| Crystal | Space group | lab value | Method | Remark | Energy of formation [eV/atom] |
|---|---|---|---|---|---|
| Sn6GeSi3 | R3m | - | HSE06 | - | 0.16 |
| AuNaRb2O | P4/mmm | - | PBEsol+D3 | - | -0.70 |
| Zn6Pd3ZrHf2 | Imm2 | - | vdW-DF-cx | doubtful: it includes the strain energy of another functional's geometry | -0.44 |
| OsY | P63/mmc | - | r2SCAN+D3(BJ) | - | -0.24 |
| PdRuSc2 | P4/mmm | - | rev-vdW-DF2 | - | -0.86 |
| TlRbI2O6 | Pm | - | SevenNet-l3i5 (machine-learned potential) | - | -0.79 |
| Cd4Se3Te | Pm | - | HSE06 | - | -0.71 |
| Ga3InSc2N6 | Pm | - | r2SCAN+D3(BJ)-ATM | - | -0.80 |
| SnGeSTe | R3m | - | MACE-MPA-0 (machine-learned potential) | - | -0.24 |
| Li2MgSnTe4 | P2/m | - | vdW-DF2 | - | -0.66 |
| Ga2In2NSb3 | Pmm2 | - | r2SCAN+SOC | - | 0.00 |
| AlGaInN3 | Cmc21 | - | vdW-DF3-opt2 | doubtful: it includes the strain energy of another functional's geometry | -0.70 |
| TiZrHf2O8 | Cmm2 | - | r2SCAN+D3(BJ)-ATM | - | -3.63 |
| Cu2GeS3 | P31m | Cu2GeS3 (Cc): formation enthalpy -213.7 kJ/mol (298 K, EMF) | r2SCAN | - | -0.32 |
| KPSSe2 | Immm | - | TM | - | -0.60 |
| MgZrRhAl | F-43m | - | PET-OMat-S (machine-learned potential) | - | -0.57 |
| Pt2LaCaAs2 | P-3m1 | - | HSE06 | - | -1.35 |
| AgPt3 | P-6m2 | - | r2SCAN | - | 0.01 |
| InBPSb | Pmm2 | - | PET-OMAD-S (machine-learned potential) | - | 0.05 |
| NiCr | P4/mmm | - | SOGGA11 | - | 0.07 |
| monoclinic ZrO2 | P21/c | formation enthalpy -263.1 kcal/mol (monoclinic, 298 K) | BEEF-vdW | - | -3.49 |
| ZrSnNa2Se2S2 | P2/m | - | rSCAN | doubtful: it includes the strain energy of another functional's geometry | -1.29 |
| SnScSbTe4 | R3m | - | SCAN+rVV10 | - | -0.56 |
| Zn3Mg2O5 | R3m | - | r2SCAN | - | -2.11 |